| crystal | symmetry | functional | remark | result |
|---|---|---|---|---|
| rhombohedral AgCN | R3m, #160 | r2SCAN and r2SCAN+rVV10 | signs depend on the cell's orientation | linear electrooptic coefficient r22 (ionic term) -1.54 pm/V; linear electrooptic coefficient r51 (ionic term) 1.27 pm/V; linear electrooptic coefficient r33 (ionic term) 0.43 pm/V; linear electrooptic coefficient r13 (ionic term) 0.14 pm/V |
| β-Ag₂HgI₄ | - | r2SCAN and r2SCAN+rVV10 | signs depend on the cell's orientation | linear electrooptic coefficient r41 (ionic term) -8.74 pm/V; linear electrooptic coefficient r63 (ionic term) -5.71 pm/V; linear electrooptic coefficient r51 (ionic term) 0.80 pm/V; linear electrooptic coefficient r13 (ionic term) 0.51 pm/V |
| monoclinic Cu₂ZnSiTe₂Se₂ | C2, #5 | r2SCAN meta-GGA | signs depend on the cell's orientation | linear electrooptic coefficient r32 (ionic term) 0.33 pm/V; linear electrooptic coefficient r43 (ionic term) 0.03 pm/V; linear electrooptic coefficient r41 (ionic term) 0.16 pm/V; linear electrooptic coefficient r52 (ionic term) -0.08 pm/V; linear electrooptic coefficient r63 (ionic term) -0.03 pm/V; linear electrooptic coefficient r22 (ionic term) 0.59 pm/V |
| rhombohedral ZnAlSbTe | R3m, #160 | r2SCAN and r2SCAN+rVV10 | signs depend on the cell's orientation | linear electrooptic coefficient r33 (ionic term) 0.65 pm/V; linear electrooptic coefficient r22 (ionic term) -0.16 pm/V; linear electrooptic coefficient r13 (ionic term) -0.05 pm/V; linear electrooptic coefficient r51 (ionic term) -0.03 pm/V |
| LBO (LiB3O5) | Pna21 | r2SCAN meta-GGA | signs depend on the cell's orientation | linear electrooptic coefficient r42 (ionic term) -0.05 pm/V; linear electrooptic coefficient r51 (ionic term) 0.16 pm/V; linear electrooptic coefficient r23 (ionic term) -0.25 pm/V; linear electrooptic coefficient r33 (ionic term) 0.25 pm/V; linear electrooptic coefficient r13 (ionic term) 0.38 pm/V |
| Sr2ScGaS5 | Cmc21 | r2SCAN meta-GGA | signs depend on the cell's orientation | linear electrooptic coefficient r42 (ionic term) -0.85 pm/V; linear electrooptic coefficient r23 (ionic term) -0.59 pm/V; linear electrooptic coefficient r13 (ionic term) 0.31 pm/V; linear electrooptic coefficient r51 (ionic term) 0.08 pm/V; linear electrooptic coefficient r33 (ionic term) -0.54 pm/V |
| monoclinic Cu₃P₁₁ | Cm, #8 | r2SCAN meta-GGA | signs depend on the cell's orientation | linear electrooptic coefficient r62 (ionic term) 0.06 pm/V; linear electrooptic coefficient r21 (ionic term) 0.07 pm/V; linear electrooptic coefficient r42 (ionic term) -0.06 pm/V; linear electrooptic coefficient r11 (ionic term) -0.05 pm/V; linear electrooptic coefficient r23 (ionic term) 0.18 pm/V; linear electrooptic coefficient r33 (ionic term) 0.06 pm/V |
| orthorhombic Mg₂SnGeN₄ | Pmn2₁, #31 | r2SCAN meta-GGA | signs depend on the cell's orientation | linear electrooptic coefficient r33 (ionic term) -1.61 pm/V; linear electrooptic coefficient r23 (ionic term) 1.01 pm/V; linear electrooptic coefficient r13 (ionic term) 0.79 pm/V; linear electrooptic coefficient r51 (ionic term) 0.59 pm/V; linear electrooptic coefficient r42 (ionic term) 0.53 pm/V |
| tetragonal Ba₂ZnGe₂OS₆ | P4̄2₁m, #113 | r2SCAN meta-GGA | signs depend on the cell's orientation | linear electrooptic coefficient r63 (ionic term) 0.59 pm/V; linear electrooptic coefficient r41 (ionic term) 0.40 pm/V |
| Ca2LaTaN4 | Pmn21 | r2SCAN meta-GGA | signs depend on the cell's orientation | linear electrooptic coefficient r33 (ionic term) -3.20 pm/V; linear electrooptic coefficient r23 (ionic term) 1.71 pm/V; linear electrooptic coefficient r13 (ionic term) 1.58 pm/V; linear electrooptic coefficient r42 (ionic term) 0.41 pm/V; linear electrooptic coefficient r51 (ionic term) 0.36 pm/V |
| orthorhombic BaAu₂SiSe₄ | I222, #23 | r2SCAN and r2SCAN+rVV10 | signs depend on the cell's orientation | linear electrooptic coefficient r41 (ionic term) -5.31 pm/V; linear electrooptic coefficient r52 (ionic term) -0.62 pm/V; linear electrooptic coefficient r63 (ionic term) -0.21 pm/V |
| orthorhombic SrAg₂SiSe₄ | I222, #23 | r2SCAN and r2SCAN+rVV10 | signs depend on the cell's orientation | linear electrooptic coefficient r52 (ionic term) 2.06 pm/V; linear electrooptic coefficient r41 (ionic term) 1.50 pm/V; linear electrooptic coefficient r63 (ionic term) 1.07 pm/V |
| Zn2SnSiN4 | I-4 | r2SCAN meta-GGA | signs depend on the cell's orientation | linear electrooptic coefficient r51 (ionic term) 0.11 pm/V; linear electrooptic coefficient r13 (ionic term) -0.01 pm/V; linear electrooptic coefficient r41 (ionic term) -0.28 pm/V; linear electrooptic coefficient r63 (ionic term) -0.34 pm/V |
| SrSn3Se4 | Pm | r2SCAN and r2SCAN+rVV10 | signs depend on the cell's orientation | linear electrooptic coefficient r33 (ionic term) 11.0 pm/V; linear electrooptic coefficient r11 (ionic term) -4.04 pm/V; linear electrooptic coefficient r62 (ionic term) -3.10 pm/V; linear electrooptic coefficient r53 (ionic term) -2.58 pm/V; linear electrooptic coefficient r31 (ionic term) -2.11 pm/V; linear electrooptic coefficient r21 (ionic term) -1.63 pm/V |
| wurtz-stannite Cu₂CdSiS₄ | - | r2SCAN meta-GGA | signs depend on the cell's orientation | linear electrooptic coefficient r33 (ionic term) -0.89 pm/V; linear electrooptic coefficient r51 (ionic term) 0.69 pm/V; linear electrooptic coefficient r23 (ionic term) 0.67 pm/V; linear electrooptic coefficient r42 (ionic term) 0.54 pm/V; linear electrooptic coefficient r13 (ionic term) 0.30 pm/V |
| cubic Zn₃BeSe₄ | P4̄3m, #215 | r2SCAN meta-GGA | signs depend on the cell's orientation | linear electrooptic coefficient r41 (ionic term) -0.08 pm/V |
| hexagonal Sr₄Mg₃F₁₄ | P6̄2m, #189 | r2SCAN meta-GGA | signs depend on the cell's orientation | linear electrooptic coefficient r11 (ionic term) -0.56 pm/V |
| SrAg2SnSe2S2 | C2 | r2SCAN and r2SCAN+rVV10 | signs depend on the cell's orientation | linear electrooptic coefficient r43 (ionic term) 2.75 pm/V; linear electrooptic coefficient r32 (ionic term) 2.31 pm/V; linear electrooptic coefficient r12 (ionic term) -1.84 pm/V; linear electrooptic coefficient r61 (ionic term) -1.48 pm/V; linear electrooptic coefficient r22 (ionic term) 0.27 pm/V; linear electrooptic coefficient r41 (ionic term) -0.26 pm/V |
| NaB(OH)4 | P212121 | r2SCAN meta-GGA | signs depend on the cell's orientation | linear electrooptic coefficient r52 (ionic term) 0.58 pm/V; linear electrooptic coefficient r41 (ionic term) 0.37 pm/V; linear electrooptic coefficient r63 (ionic term) 0.29 pm/V |
| monoclinic RbLiMoO₄ | Cc, #9 | r2SCAN meta-GGA | signs depend on the cell's orientation | linear electrooptic coefficient r62 (ionic term) 0.53 pm/V; linear electrooptic coefficient r33 (ionic term) 0.29 pm/V; linear electrooptic coefficient r53 (ionic term) -0.43 pm/V; linear electrooptic coefficient r31 (ionic term) -0.18 pm/V; linear electrooptic coefficient r51 (ionic term) -0.24 pm/V; linear electrooptic coefficient r23 (ionic term) -0.31 pm/V |
| orthorhombic CaGaO(BO₃) | Ccc2, #37 | r2SCAN meta-GGA | signs depend on the cell's orientation | linear electrooptic coefficient r33 (ionic term) 0.74 pm/V; linear electrooptic coefficient r23 (ionic term) -0.44 pm/V; linear electrooptic coefficient r42 (ionic term) -0.39 pm/V; linear electrooptic coefficient r13 (ionic term) -0.18 pm/V; linear electrooptic coefficient r51 (ionic term) -0.17 pm/V |
| hexagonal SrAl₁₂O₁₉ | P6₃mc, #186 | r2SCAN meta-GGA | signs depend on the cell's orientation | linear electrooptic coefficient r33 (ionic term) 1.17 pm/V; linear electrooptic coefficient r51 (ionic term) -0.12 pm/V; linear electrooptic coefficient r13 (ionic term) 0.11 pm/V |
| orthorhombic NaGaCl₄ | P2₁2₁2₁, #19 | r2SCAN and r2SCAN+rVV10 | signs depend on the cell's orientation | linear electrooptic coefficient r41 (ionic term) -0.31 pm/V; linear electrooptic coefficient r63 (ionic term) 0.46 pm/V; linear electrooptic coefficient r52 (ionic term) 0.25 pm/V |
| MgCdSe2 | P-4m2 | r2SCAN and r2SCAN+rVV10 | signs depend on the cell's orientation | linear electrooptic coefficient r51 (ionic term) 0.55 pm/V; linear electrooptic coefficient r13 (ionic term) 0.30 pm/V |
| rhombohedral MgGa₂TiO₆ | R3, #146 | r2SCAN meta-GGA | signs depend on the cell's orientation | linear electrooptic coefficient r33 (ionic term) -4.24 pm/V; linear electrooptic coefficient r11 (ionic term) -2.47 pm/V; linear electrooptic coefficient r13 (ionic term) -1.03 pm/V; linear electrooptic coefficient r22 (ionic term) 0.74 pm/V; linear electrooptic coefficient r51 (ionic term) -0.42 pm/V; linear electrooptic coefficient r41 (ionic term) -0.27 pm/V |
| monoclinic Tl₄GeS₄ | Cc, #9 | r2SCAN and r2SCAN+rVV10 | signs depend on the cell's orientation | linear electrooptic coefficient r11 (ionic term) -10.0 pm/V; linear electrooptic coefficient r42 (ionic term) -3.07 pm/V; linear electrooptic coefficient r31 (ionic term) -2.86 pm/V; linear electrooptic coefficient r51 (ionic term) -3.00 pm/V; linear electrooptic coefficient r33 (ionic term) 1.70 pm/V; linear electrooptic coefficient r13 (ionic term) -2.40 pm/V |
| Al2GeSe | I-42d | r2SCAN meta-GGA | signs depend on the cell's orientation | linear electrooptic coefficient r63 (ionic term) 0.00 pm/V; linear electrooptic coefficient r41 (ionic term) -0.24 pm/V |
| orthorhombic Cd₂ZnSe₃ | Imm2, #44 | r2SCAN and r2SCAN+rVV10 | signs depend on the cell's orientation | linear electrooptic coefficient r42 (ionic term) 0.54 pm/V; linear electrooptic coefficient r23 (ionic term) 0.49 pm/V; linear electrooptic coefficient r51 (ionic term) -0.73 pm/V; linear electrooptic coefficient r13 (ionic term) -0.45 pm/V; linear electrooptic coefficient r33 (ionic term) 0.06 pm/V |
| monoclinic CaLaAl₃O₇ | P2₁, #4 | r2SCAN meta-GGA | signs depend on the cell's orientation | linear electrooptic coefficient r63 (ionic term) 0.46 pm/V; linear electrooptic coefficient r52 (ionic term) 0.44 pm/V; linear electrooptic coefficient r43 (ionic term) 0.38 pm/V; linear electrooptic coefficient r32 (ionic term) -0.35 pm/V; linear electrooptic coefficient r41 (ionic term) 0.12 pm/V; linear electrooptic coefficient r12 (ionic term) 0.19 pm/V |
| tetragonal Nd₂AlO₃N | I4mm, #107 | r2SCAN meta-GGA | signs depend on the cell's orientation | linear electrooptic coefficient r51 (ionic term) -3.17 pm/V; linear electrooptic coefficient r33 (ionic term) 2.35 pm/V; linear electrooptic coefficient r13 (ionic term) -0.20 pm/V |
| keatite (SiO₂) | P4₃2₁2, #96 | r2SCAN meta-GGA | signs depend on the cell's orientation | linear electrooptic coefficient r41 (ionic term) 0.15 pm/V |
| tetragonal InGe₂NbO₈ | I4̄m2, #119 | r2SCAN meta-GGA | signs depend on the cell's orientation | linear electrooptic coefficient r51 (ionic term) -3.73 pm/V; linear electrooptic coefficient r13 (ionic term) -0.26 pm/V |